| Formula | Case | Theory | Remark | Core-level O 1s binding-energy shift (relative to the mean line inside the amorphous In3GaZn2O8) [eV] | Initial-state part of the O 1s shift (relative to the mean line inside the amorphous In3GaZn2O8) [eV] | Final-state (screening) part of the O 1s shift (relative to the mean line inside the amorphous In3GaZn2O8) [eV] |
|---|---|---|---|---|---|---|
| amorphous Al2O3 on amorphous In3GaZn2O8 | O atom (bonded to 2 Al at 1.72 to 1.83 Å and 1 Zn at 1.92 Å; 0.6 Å into the amorphous Al2O3 from the interface) in a stack | PBEsol ΔSCF on HSE06 geometries | atoms' shifts narrowly missed their lab check; one small model of the interface; includes this model's interface dipole | 0.41 | -0.63 | 1.04 |